Simulation summary

DFT (PBEsol) run on GaSnO3 [P-31m, #162] (remark: without LO-TO splitting) finished: highest optical phonon frequency at Γ = 710 cm^-1
MACE-MPA-0 (machine-learned potential) run on CaScAu2Ge2 [P-3m1, #164] (remark: without LO-TO splitting) finished: highest optical phonon frequency at Γ = 212 cm^-1